1. La<sub>2</sub>FeCrO<sub>6</sub> in P2<sub>1</sub>/c: r²SCAN+U D<sub>calc</sub> 6.66 g cm⁻³, energy above the convex hull of competing phases 4 meV per atom
2. Pd<sub>9</sub>Si<sub>2</sub> in Pnma: DFT (r2SCAN) D<sub>calc</sub> 10.52 g cm⁻³, energy above the convex hull of competing phases -9 meV per atom, cohesion energy 4.65 eV atom⁻¹, N(E<sub>F</sub>) 0.42 per eV per atom; vs lab value: density = 10.65 g/cm³ (orthorhombic, calculated from X-ray cell)
3. cadmium hexafluorozirconate in R-3, no spin: r²SCAN+rVV10 D<sub>calc</sub> 4.40 g cm⁻³, cohesion energy 5.03 eV atom⁻¹
4. Cu<sub>4</sub>Zn<sub>3</sub>Ga<sub>2</sub> in P4/mmm: r²SCAN+rVV10 D<sub>calc</sub> 8.22 g cm⁻³, energy above the convex hull of competing phases 23 meV per atom, cohesion energy 3.17 eV atom⁻¹, N(E<sub>F</sub>) 0.23 per eV per atom
5. Hg<sub>3</sub>Cd<sub>8</sub>RuSe<sub>12</sub> in P1: r²SCAN+rVV10 D<sub>calc</sub> 6.32 g cm⁻³, cohesion energy 2.63 eV atom⁻¹
6. γ-copper(I) bromide in F-43m: DFT (r2SCAN) D<sub>calc</sub> 5.27 g cm⁻³, energy above the convex hull of competing phases 48 meV per atom, cohesion energy 2.94 eV atom⁻¹; vs lab value: density = 5.132 g/cm³ (γ, 289 K, pycnometry), cohesive energy = 133 kcal/mol
7. Pt11TiS24 in R-3: rev-vdW-DF2 D<sub>calc</sub> 7.34 g cm⁻³, energy above the convex hull of competing phases 22 meV per atom
8. Ni<sub>2</sub>GaO<sub>4</sub> in Fd-3m: DFT (r2SCAN) D<sub>calc</sub> 6.07 g cm⁻³, energy above the convex hull of competing phases 15 meV per atom, cohesion energy 4.84 eV atom⁻¹, N(E<sub>F</sub>) 0.45 per eV per atom